With PBE0@PBE, we obtain for a Va$_{Se}^{×}$ center (site 3 of 7) in ordered WSe$_{1.75}$Te$_{0.25}$ (space group Cm, #8) (24-atom supercell) a theoretical largest energy gap near the Fermi level of 1.637 eV and a theoretical gap between the highest occupied and lowest unoccupied levels of 1.637 eV.
Calculations on NbW$_{4}$ (space group I4/mmm, #139) with MACE-MPA-0 (machine-learned potential) yield an average volume per atom of 16.4 A^3/atom.
Calculations on Fe$_{2}$Mn$_{2}$Ni$_{7}$Pt$_{5}$ (space group I-42m, #121) with PET-OMat-S (machine-learned potential) yield a G$_{VRH}$ of 86.79 GPa, a Young's modulus (Voigt–Reuss–Hill average) of 222.4 GPa, a Γ-point frequency of the computational cell's topmost phonon branch of 254.2 cm^-1 and a ΔH$_{mix}$ relative to MnFeNi$_{6}$ (P4/mmm) and MnFePt$_{6}$ (P4/mmm) of -38.31 meV/atom.
With PBEsol, we obtain for InGa3PAs3 (space group Pm) a Ga–neighbour distance averaged over the 4 closest atoms of 2.438 Å.